Simulation summary

## 4H-SiC (P63mc) with Sn on 2.78% of the C sites (1.3×10²¹ cm⁻³), periodic array of neutral dopants, site beside 4 Si (hexagonal), at the undoped r2SCAN lattice, site symmetry 3m, no spin-orbit coupling
LAK on r2SCAN geometries results
remark: not checked against measurements; another form is close in energy, and other methods may prefer it
root-mean-square matrix element for electron scattering by dopants, multiplied by the cell volume, at wavevector transfer 0.79 Å⁻¹ and 0.40 eV from the band edge: 86 eV Å³

## W-doped InGaZnO4 (R3m, 6.25% of In sites, 7.7×10²⁰ cm⁻³), crystal with Ga and Zn in separate layers, periodic array of neutral dopants, at the undoped r2SCAN lattice, site symmetry 3m, no spin-orbit coupling
LAK on r2SCAN geometries results
remark: not checked against measurements; its carriers are neither clearly free nor bound
root-mean-square matrix element for electron scattering by dopants, multiplied by the cell volume, at wavevector transfer 0.60 Å⁻¹ and 1.09 eV from the band edge: 51 eV Å³

## F-43m GaAs containing 6.9×10²⁰ cm⁻³ of Se_As defects (3.12% of As sites), periodic neutral impurities, r2SCAN lattice of the undoped host, spin-orbit coupling neglected
HSE06 on r2SCAN geometries results
remark: not checked against measurements
root-mean-square matrix element for electron scattering by dopants, multiplied by the cell volume, at wavevector transfer 0.96 Å⁻¹ and 0.42 eV from the band edge: 71 eV Å³

## β-Ga2O3 (space group C2/m) doped with 1.6×10²¹ cm⁻³ Y (4.17% substitution on the Ga sublattice), charge-neutral periodic doping, site bonded to 6 oxygen atoms, cell fixed to the undoped r2SCAN lattice, dopant site symmetry m, no spin-orbit interaction
HSE06 on r2SCAN geometries results
remark: not checked against measurements
root-mean-square matrix element for electron scattering by dopants, multiplied by the cell volume, at wavevector transfer 0.67 Å⁻¹ and 1.21 eV from the band edge: 43 eV Å³

## F-43m SiGe containing 3.7×10²⁰ cm⁻³ of Bi_Ge defects (1.56% of Ge sites), ordered alloy, periodic dopants in charge state q = 0, undoped lattice parameters from r2SCAN, w/o SOC
r2SCAN results
remark: not checked against measurements
root-mean-square matrix element for electron scattering by dopants, multiplied by the cell volume, at wavevector transfer 0.57 Å⁻¹ and 0.04 eV from the band edge: 30 eV Å³